First-principles data

## RuIr (P4/mmm, No. 123)
WC results
computed band-gap energy: 0.00 eV

## AgCuCl$_{6}$ (R-3, No. 148)
LDA results
enthalpy of formation: -0.46 eV atom⁻¹